{"formula": "trigonal AsHfI", "sg": "P3m1", "case": "neutral iodine vacancy, biaxially strained by -1% in the (0001) plane (ordered-cell indices), supercell of 27 atoms", "xc": "HSE06", "remark": "doubtful", "total spin magnetic moment of the cell [μB]": 1}
{"formula": "NiTeSe", "sg": "P3m1", "case": "(11-20) surface, 9.3 Å film", "xc": "revPBE", "specific surface energy [J m-2]": 0.57}
{"formula": "CsK3I2Br2", "sg": "I4/mmm", "xc": "PBE", "enthalpy of formation [eV per atom]": -1.69}
{"formula": "theta-Al2O3", "case": "neutral aluminum vacancy (4-fold site), calculated in a cell of 30 atoms", "xc": "mBJ", "total spin magnetic moment of the cell [μB]": 3, "maximum atom-resolved spin moment [μB]": 0.770}
{"formula": "cerussite (CO3Pb)", "sg": "Pnma", "case": "(010) slab, 10.5 Å slab", "xc": "PBEsol", "EA [eV]": 3.39}
{"formula": "triclinic HgS3SeSnZn", "sg": "P1", "xc": "PBEsol", "CBM effective mass [m₀]": 0.15}
{"formula": "hexagonal CdMg3 (0001)", "sg": "P6_3/mmc", "case": "7.7 Å slab", "xc": "RPBE", "electron work function [eV]": 3.24}
{"formula": "orthorhombic PtSi2Zr (100)", "sg": "Pmn2_1", "case": "6.1 Å slab", "xc": "PBE", "⟨dNN⟩ [angstrom]": 2.554, "z_max − z_min of the slab's atomic positions [angstrom]": 4.360, "shortest interatomic distance d_min [angstrom]": 2.453}